compound & symmetry & method & remark & net spin moment [μB per atom] \\
\hline
monoclinic Rb4PtBi2 & C2/m & r2SCAN+rVV10 & - & 0.00 \\
rhombohedral Ca3Sn4Se7 & R-3m & r2SCAN+rVV10 & - & 0.00 \\
monoclinic OsGe2 & C2/m & r2SCAN+rVV10 & - & 0.00 \\
tetragonal CsCaPt5Sb2 & P4/mmm & r2SCAN+rVV10 & - & 0.00 \\
tetragonal HoZrSb & I4/mmm & r2SCAN+rVV10 & 4f moments left out & 0.00 \\
hexagonal Hf5GaGe3 & P63/mcm & DFT (r2SCAN) & - & 0.00 \\
HgAs2O3 & P6/mmm & r2SCAN+rVV10 & - & 0.00 \\
LaThAu & Pnma & r2SCAN+rVV10 & - & 0.05 \\
Rb2Li4O3 & I4/mmm & optB86b-vdW & - & 0.00 \\
tetragonal K2Au2ZrTe4 & P42/mcm & r2SCAN+rVV10 & - & 0.00 \\
Ti3V2Ga3 & P63/mcm & DFT (r2SCAN) & - & 0.00 \\
KLiY2O4 & R-3m & DFT (r2SCAN) & - & 0.00 \\